crystal	space group	system	functional	remark	result
Pb5CdSeTe5	P3m1	-2.4% biaxial strain in the (0001) plane, other dimensions held	PBEsol	doubtful: the gap is so narrow that the bands may be inverted	directional harmonic mean hole mass ⟨1/mh*⟩⁻¹ 0.171 m_e
Ge4SeTe3	Pm	+0.8% uniaxial strain along [100]	rev-vdW-DF2	doubtful: the gap is so narrow that the bands may be inverted	directional harmonic mean hole mass ⟨1/mh*⟩⁻¹ 0.105 m_e
Ag4Cd2SiGeS8	Pm	(001)-plane biaxial strain: +2%	PBEsol	-	directional harmonic mean hole mass ⟨1/mh*⟩⁻¹ 0.400 m_e; strain energy 4.272 meV atom⁻¹; half-trace of the in-plane stress tensor (compression negative) 1.629 GPa
ZrSnPtS6	P3m1	(0001)-plane biaxial strain: +1%, cell clamped out of plane	LDA	-	directional harmonic mean hole mass ⟨1/mh*⟩⁻¹ 2.318 m_e